DFT results

Q: What does r2SCAN give for the Ir2LaGe2 (103) surface in P4/nmm, #129?
A: The work function φ is 4.08 eV.

Task: estimate the r2SCAN result for the Ru2B (10-10) surface in P63/mmc, #194.
Answer: work function φ 4.81 eV

Task: estimate the r2SCAN result for the Mn3B (023) surface in Cmcm, #63.
Answer: work function φ 4.57 eV

Q: What does r2SCAN give for the ditungsten trinitride (11-22) surface in P63/mcm, #193?
A: The work function φ is 4.71 eV.